Calculated properties

HfTa₃Pt₄Si₄ [Pm] was studied in DFT-HSE06, where its E_f equals -1.0 eV/atom. Within DFT-r2SCAN, NbV₃B₄ [Cm] is found to have an E_f of -0.8 eV/atom. Within DFT-HSE06, In3GaAl8As12 [Cm] (remark: doubtful: it includes the strain energy of another functional's geometry) is found to have an E_f of -0.6 eV/atom. Within PET-OMat-S (machine-learned potential), Ni₃Sn₂Sb [Cmcm] is found to have an E_f of -0.3 eV/atom. Within DFT-r2SCAN, Mn2Sn3Pb [Fmm2] (remark: doubtful: it includes the strain energy of another functional's geometry) is found to have an E_f of 0.1 eV/atom. Sc₅SiS₄ [I4/m] was studied in DFT-r2SCAN, where its E_f equals -1.9 eV/atom. Within DFT-PBEsol, LaRhAsO [P4/nmm] is found to have an E_f of -2.0 eV/atom. KZrF₅ [Immm] was studied in vdW-DF2 (remark: doubtful: it includes the strain energy of another functional's geometry), where its E_f equals -3.8 eV/atom. Within SevenNet-l3i5 (machine-learned potential), Ir₇Ga [Fm-3m] is found to have an E_f of -0.1 eV/atom. Within DFT-HSE06, ScInGaAlO₆ [R3] is found to have an E_f of -2.5 eV/atom. A 2D sheet of Sn₂TeS₆ [P-31m] (1 layer) was studied in rVV10, where its E_f equals -0.2 eV/atom. LaSO [Cmce] was studied in DFT-r2SCAN (remark: doubtful: it includes the strain energy of another functional's geometry), where its E_f equals -2.9 eV/atom. W₄Te₅S₃ [Cm] was studied in DFT-HSE06 (remark: doubtful: it includes the strain energy of another functional's geometry), where its E_f equals -0.4 eV/atom. BaAuO2 [R-3m] was studied in DFT-PBEsol, where its E_f equals -1.4 eV/atom. PtAu₄ [I4/m] was studied in DFT-r2SCAN, where its E_f equals 0.0 eV/atom. Within DFT-PBEsol, Ba2CuPd5O8 [P-4m2] is found to have an E_f of -1.1 eV/atom. Hf₂ZrTiN₂ [Amm2] was studied in DFT-r2SCAN, where its E_f equals -1.4 eV/atom. Within vdW-DF2, La₂ZnIn [P4/mmm] (remark: doubtful: it includes the strain energy of another functional's geometry) is found to have an E_f of -0.4 eV/atom. Within DFT-HSE06, Mg7In2Ga2 [C2/m] (remark: doubtful: it includes the strain energy of another functional's geometry) is found to have an E_f of -0.1 eV/atom. Y₃BiTe₂ [C2/m] was studied in DFT-HSE06 (remark: doubtful: it includes the strain energy of another functional's geometry), where its E_f equals -1.4 eV/atom. Within DFT-PBEsol, ZrW₂MoN₂ [P4mm] is found to have an E_f of -0.2 eV/atom. Within DFT-PBEsol, K2FeRuO6 [R3m] is found to have an E_f of -1.4 eV/atom. Within SevenNet-l3i5+D3(BJ) (machine-learned potential), beta-PbO [Pbcm] is found to have an E_f of -1.1 eV/atom. Experimentally, it has a formation enthalpy of -217.3 kJ/mol (massicot (yellow), 298.15 K). CuAg₃Hg₂Si₂Se₄Te₄ [C2] was studied in DFT-r2SCAN, where its E_f equals -0.2 eV/atom.